Calculated properties

Al6W2Ti (C222), at 12 GPa
functional: PBEsol
volume: 14.4 Å³/atom

FePt2Pd6 (C2/m)
functional: PET-OMat-S (machine-learned potential)
volume: 15.0 Å³/atom